Computed values

O on N's site next to Zr on Al's site in wurtzite AlN in P63mc (charge 0, spin 1, about Cs symmetry, nucleus: Al with 3 N at 1.88 to 1.93 Å and 1 O at 1.97 Å, 2.76 Å from the atom with the most spin) was studied in r²SCAN on HSE06 geometries (remark: the ground state is unsure), where its quadrupole coupling constant C$_{Q}$(²⁷Al) equals 12.0 MHz and its Voronoi spin population of the atom equals 0.195 electrons.
Within r²SCAN on HSE06 geometries, Ge at the Al position paired with Cl at the O position in alpha-aluminium oxide (charge -1, spin 1/2, about C1 symmetry, nucleus: Al with 6 O at 1.87 to 2.06 Å, 2.82 Å from the atom with the most spin) is found to have a quadrupole coupling constant C$_{Q}$(²⁷Al) of 2.80 MHz and a Voronoi spin population of the atom of 0.064 electrons.